Task: estimate the r2SCAN+U result for MoO5P (Cc) (at 300 K).
Answer: median free path of the heat carriers 33 nm, median v_g of heat-carrying phonons 3.1 km/s and median heat-carrier lifetime 9.2 ps

Q: What does r2SCAN+U give for MoLaO4 (Cmcm) (at 600 K)?
A: The median free path of the heat carriers is 7.9 nm, the median v_g of heat-carrying phonons is 2.9 km/s and the median heat-carrier lifetime is 2.9 ps.

Task: estimate the r2SCAN+rVV10 result for InTeO3F (P2_1/c) (at 300 K).
Answer: median free path of the heat carriers 30 nm, median v_g of heat-carrying phonons 2.0 km/s and median heat-carrier lifetime 13 ps

Task: estimate the r2SCAN+U result for BaFe4O7 (P63/m) (at 600 K).
Answer: median free path of the heat carriers 16 nm, median v_g of heat-carrying phonons 3.0 km/s and median heat-carrier lifetime 5.8 ps

Q: What does DFT (r2SCAN) give for sodium orthoborate (Na3BO3) (P2_1/c) (at 300 K)?
A: The median free path of the heat carriers is 6.5 nm, the median v_g of heat-carrying phonons is 2.8 km/s and the median heat-carrier lifetime is 2.5 ps.

Task: estimate the DFT (r2SCAN) result for antiperovskite tetramanganese nitride (at 600 K).
Answer: median free path of the heat carriers 13 nm, median v_g of heat-carrying phonons 2.7 km/s and median heat-carrier lifetime 6.4 ps

Q: What does r2SCAN+U give for spherocobaltite (cobalt carbonate) (at 300 K)?
A: The median free path of the heat carriers is 19 nm, the median v_g of heat-carrying phonons is 3.5 km/s and the median heat-carrier lifetime is 4.9 ps.

Task: estimate the r2SCAN+U result for VMnF4 (Cmmm) (at 300 K).
Answer: median free path of the heat carriers 17 nm, median v_g of heat-carrying phonons 2.9 km/s and median heat-carrier lifetime 5.4 ps

Q: What does DFT (r2SCAN) give for zircon-type samarium arsenate (at 600 K)?
A: The median free path of the heat carriers is 20 nm, the median v_g of heat-carrying phonons is 3.1 km/s and the median heat-carrier lifetime is 6.2 ps.

Task: estimate the DFT (r2SCAN) result for ytterbium phosphate (YbPO4) (I4_1/a) (at 600 K).
Answer: median free path of the heat carriers 16 nm, median v_g of heat-carrying phonons 3.0 km/s and median heat-carrier lifetime 4.9 ps

Task: estimate the DFT (r2SCAN) result for Zr4O5N2 (I4cm) (at 600 K).
Answer: median free path of the heat carriers 35 nm, median v_g of heat-carrying phonons 4.4 km/s and median heat-carrier lifetime 5.2 ps

Q: What does r2SCAN+rVV10 give for SnGa4Sb2Te (I-42m) (at 300 K)?
A: The median free path of the heat carriers is 180 nm, the median v_g of heat-carrying phonons is 2.1 km/s and the median heat-carrier lifetime is 100 ps.